gallium arsenide, substitutional strontium impurity at the gallium site
functional: DD-RSH-CAM
shortest Sr–As separation, defect charge +1: 2.88 Å
off-center displacement of Sr (charge state +1): 1.25 Å
shortest Sr–As separation, defect charge 0: 2.80 Å
off-center displacement of Sr (charge state 0): 1.05 Å
shortest Sr–As separation, defect charge -1: 2.81 Å
off-center displacement of Sr (charge state -1): 0.98 Å